compound, symmetry, system, functional, remark, result
Al2SbAs, P-4m2, "Be on Al's site, an ordered alloy, with the pure elements as reservoirs", rev-vdW-DF2 with HSE06 band edges, not checked against measurements, defect formation energy E^f for a mid-gap Fermi level 0.70 eV; most stable charge state with the Fermi level at midgap -1 e
orthorhombic SrBi2Ta2O9, No. 36, "Mn_i, with the pure elements as reservoirs", DFT-HSE06, a lower state may be missing; a hybrid suits this metal reservoir poorly; not checked against measurements, defect formation energy E^f for a mid-gap Fermi level -2.48 eV; most stable charge state with the Fermi level at midgap 3 e; formation energy at the VBM for charge state +5 -9.99 eV; formation energy at the VBM for charge state +4 -9.50 eV; formation energy at the VBM for charge state +3 -8.12 eV; formation energy at the VBM for charge state +2 -5.24 eV
InAlP2, No. 115, "La_In, with the pure elements as reservoirs", DFT-HSE06, a hybrid suits this metal reservoir poorly; not checked against measurements, defect formation energy E^f for a mid-gap Fermi level -0.67 eV; most stable charge state with the Fermi level at midgap 0.00 e; formation energy at the VBM for charge state 0 -0.67 eV
2H-MoTe2, -, "Bi_Mo, with the pure elements as reservoirs", rev-vdW-DF2 with HSE06 band edges, not checked against measurements, defect formation energy E^f for a mid-gap Fermi level 3.40 eV; most stable charge state with the Fermi level at midgap -1 e